Compound & Space group & Method & Remark & ΔH_mix relative to NiCu3Al4 (Cmmm) and NiCo3Al4 (Cmmm) [meV/atom] \\
\hline
Ni2Co3Cu3Al8 & Amm2 & BEEF-vdW & doubtful: it includes the strain energy of another functional's geometry & -1.882 \\